1. SnZnSi2O6 (C2/c), +0.75% biaxial strain in the (100) plane: HSE06@PBE calculated E_g 4.23 eV